Formula  Space group  Case  Theory  WF [eV]
AgAl  R$\bar{3}$m  (11$\bar{2}$0) face, film 10.2 angstroms in thickness  DFT-PBEsol  4.33
MnP-type PtGe  -  (010) face, film 5.5 angstroms in thickness  DFT (LDA)  4.91